Simulation summary

When an O atom (of a hydroxyl; neighbours In at 2.22 Å (which has 5 O), In at 2.25 Å (6 O), In at 2.30 Å (5 O); H at 0.969 Å; 0.97 Å from the defect) at interstitial H (charge +1; as a hydroxyl; nearest metals In at 2.6 Å, In at 2.7 Å, In at 2.7 Å, Zn at 2.7 Å and Zn at 3.6 Å) in InGaZnO₄ in a low-density amorphous state at 5.24 g/cm³ is calculated with r²SCAN with a full core hole (remark: such values missed their lab check; a learned potential made the glass), the O K-edge absorption onset shift relative to the same atom without the defect is 2.14 eV and the O K-edge absorption centroid shift relative to the same atom without the defect is 0.88 eV.